HSE06 ΔSCF on r2SCAN geometries predicts that a Ga atom (with a share of the trapped electrons; neighbours O at 1.92, 1.96 and 1.97 Å; nearest metal Zn at 2.46 Å; 2.87 Å from the defect) at an O vacancy holding one H (charge -1; as H on metal; the missing O was bonded to 1 In, 2 Ga and 1 Zn; nearest metals Zn at 1.8 Å, Ga at 2.2 Å, Ga at 2.4 Å, In at 2.5 Å and Ga at 2.9 Å) in amorphous InGaZnO4 (remark: not checked against measurements; a learned potential made the glass; it may ionize in a larger cell; metals trap two of the electrons, and in HSE06 such forms are almost never as stable as charge +1; includes a lasting rearrangement of the glass; without the cell's charged background, about 0.2 eV higher per unit of positive charge) has a core-electron binding energy shift ΔCEBE of Ga 2p from the Ga mean in the defect-free film of -0.33 eV.